First-principles data

1. Si0.5Ge0.5(100)-(2×1), with one H on each dimer atom, then modified (added HF: 4.9 per nm²), recoil ejection of SiF3 from the surface, kick along the outward normal to the group SiF3 as a whole, which has 1 Si-Ge bond to the surface and whose Si lies 1.44 Å below the highest atom, 1.22 nm² cell at 0 K, one trajectory after a recoil of 4.797 eV: r²SCAN molecular dynamics (remark: may be off, as the trajectory didn't conserve energy well) ΔE_pot(t = 170.8 fs) 3.06 eV, ΔE_pot(t = 227.8 fs) 3.49 eV
2. rearranged form of bare monoclinic HfO2(001), then modified (O replaced by 2 Cl: 2.8 per nm²), recoil ejection of HfCl from the surface, kick along the outward normal to the group HfCl as a whole with ligands that it shared with its neighbours, which has 5 Hf-O, 1 Hf-Cl and 1 Cl-Hf bonds to the surface and whose Hf lies 3.62 Å below the highest atom, 1.06 nm² cell at 0 K, one trajectory after a recoil of 25.31 eV: r²SCAN molecular dynamics ΔE_pot(t = 97.28 fs) 12.65 eV, ΔE_pot(t = 116.19 fs) 14.20 eV, ΔE_pot(t = 136.16 fs) 15.21 eV, ΔE_pot(t = 160.57 fs) 15.92 eV, ΔE_pot(t = 185.43 fs) 16.30 eV, ΔE_pot(t = 217.41 fs) 16.71 eV
3. Si(100)-(2×1) surface with all dimers doubly occupied by F (one per dimer atom), one impact of a neutral 75 eV Ar atom, incident along the normal, aimed at a point 0.1 Å from the middle of the widest gap between the top atoms, on a line that passes 1.89 Å from Si 1.2 Å below the top and 0.15 Å from Si 2.5 Å below the top, slab at 0 K, depths below the host's highest atom, negative above it: r²SCAN molecular dynamics (remark: one trajectory, not a mean) ΔE_pot(t = 21.3 fs) 8.92 eV, ΔE_pot(t = 25.1 fs) 24.25 eV, ΔE_pot(t = 26.9 fs) 35.10 eV, ΔE_pot(t = 87.1 fs) 22.09 eV, ΔE_pot(t = 211.9 fs) 17.08 eV, ΔE_pot(t = 336.9 fs) 15.62 eV
4. clean Mo(100) surface after addition of 1.3 N/nm², recoil ejection of Mo from the surface, kick along the outward normal to the Mo atom, which has 9 Mo-Mo and 1 Mo-N bonds to the surface and lies 0.60 Å below the highest atom, 0.79 nm² cell at 0 K, one trajectory after a recoil of 6.792 eV: r²SCAN molecular dynamics ΔE_pot(t = 169.25 fs) 5.88 eV, ΔE_pot(t = 222.58 fs) 6.12 eV
5. rearranged form of amorphous Si3N4 with F and NH, one impact of a neutral 15 eV Ar atom, incident along the normal, aimed at a point 0.1 Å from the highest Si atom, on a line that passes 0.69 Å from F 0.6 Å above the top and 0.10 Å from Si 0.8 Å below the top, slab at 0 K, depths below the host's highest atom, negative above it: r²SCAN molecular dynamics (remark: one trajectory, not a mean; a learned potential made the glass) ΔE_pot(t = 1.3 fs) -0.01 eV, ΔE_pot(t = 8.8 fs) 0.12 eV, ΔE_pot(t = 16.3 fs) 1.47 eV, ΔE_pot(t = 23.8 fs) 4.98 eV, ΔE_pot(t = 25.3 fs) 5.12 eV, ΔE_pot(t = 38.8 fs) 3.95 eV
6. reconstructed OH-terminated amorphous SiO₂ surface with 1.4 HCl/nm² added, recoil ejection of SiCl(OH) from the surface, kick along the outward normal to the group SiCl(OH) as a whole, which has 2 Si-O bonds to the surface and whose Si lies 2.65 Å below the highest atom, 1.45 nm² cell at 0 K, one trajectory after a recoil of 17.84 eV: r²SCAN molecular dynamics (remark: may be off, as the trajectory didn't conserve energy well; a learned potential made the glass) ΔE_pot(t = 170.2 fs) 11.94 eV
7. (100) face of TiN with no adsorbed species, one impact of a neutral 50 eV Ar atom, incident along the normal, aimed at a point 0.1 Å from the highest Ti atom, on a line that passes 0.10 Å from Ti 0.2 Å below the top and 0.10 Å from N 2.2 Å below the top, slab at 0 K, depths below the host's highest atom, negative above it: r²SCAN molecular dynamics (remark: one trajectory, not a mean) ΔE_pot(t = 30.2 fs) 16.65 eV, ΔE_pot(t = 46.9 fs) 22.65 eV, ΔE_pot(t = 61.9 fs) 30.84 eV, ΔE_pot(t = 75.8 fs) 29.60 eV, ΔE_pot(t = 90.8 fs) 30.15 eV, ΔE_pot(t = 106.1 fs) 27.65 eV
8. clean Al(100) surface after addition of 3.1 Cl/nm², recoil ejection of AlCl from the surface, kick along the outward normal to the group fragment of 1 Al and 1 Cl as a whole, which has 1 Al-Al and 2 Al-Cl bonds to the surface and whose Al lies 1.87 Å below the highest atom, 1.27 nm² cell at 0 K, one trajectory after a recoil of 5.009 eV: r²SCAN molecular dynamics ΔE_pot(t = 14.4 fs) 0.64 eV, ΔE_pot(t = 28.84 fs) 1.61 eV, ΔE_pot(t = 48.31 fs) 2.60 eV, ΔE_pot(t = 69.93 fs) 3.15 eV, ΔE_pot(t = 108.89 fs) 3.52 eV, ΔE_pot(t = 175.11 fs) 3.88 eV
9. Ge(111) with one chemisorbed hydrogen atom on every atop site, recoil ejection of Ge from the surface, kick along the outward normal to the Ge atom, which has 4 Ge-Ge bonds to the surface and lies 2.34 Å below the highest atom, 1.25 nm² cell at 0 K, one trajectory after a recoil of 11.12 eV: r²SCAN molecular dynamics ΔE_pot(t = 9.72 fs) 1.00 eV, ΔE_pot(t = 20.49 fs) 1.97 eV, ΔE_pot(t = 29.98 fs) 2.46 eV, ΔE_pot(t = 41.74 fs) 3.22 eV, ΔE_pot(t = 54.09 fs) 4.13 eV, ΔE_pot(t = 65.04 fs) 5.20 eV
10. fluorinated α-Al2O3(0001), with 15.3 bridging F per nm², then modified (O replaced by 2 F: 1.5 per nm²), recoil ejection of AlF2 from the surface, kick along the outward normal to the group AlF2 as a whole, which has 3 Al-F bonds to the surface and whose Al lies 1.10 Å below the highest atom, 1.37 nm² cell at 0 K, one trajectory after a recoil of 11.42 eV: r²SCAN molecular dynamics ΔE_pot(t = 94.11 fs) 8.62 eV